r²SCAN ΔSCF on r²SCAN+rVV10 geometries gives a surface Ga atom (bonded to 3 O, and to C of the adsorbate; 1.1 Å below the adsorbate-free surface's top heavy atom) beside intact adsorbed CF2 on non-crystalline InGaZnO4 carrying 6.9 OH per nm² of surface (adsorption density 0.86 nm⁻²) (remark: its lab check passed, but had no case like this; one small patch, and a learned potential made the glass; the surface is metastable, as it has a lower form; a bond of the surface opens) a Ga 2p3/2 relative binding energy (substrate line set to zero) of 0.40 eV, an initial-state part of BE(Ga 2p3/2) − BE(substrate Ga 2p3/2) of 0.19 eV and a Ga 2p3/2 core-level shift from the substrate line (final-state part only) of 0.21 eV.